DFT results

Fe2NbBa3S9 [P-3m1] by PET-OMat-S (machine-learned potential) -> C44 15.76 GPa, isotropic Poisson ratio (VRH) 0.342, isotropic aggregate VP 4.434 km/s, transverse elastic wave velocity in the polycrystal 2.175 km/s, Debye characteristic temperature from elastic data 258.3 K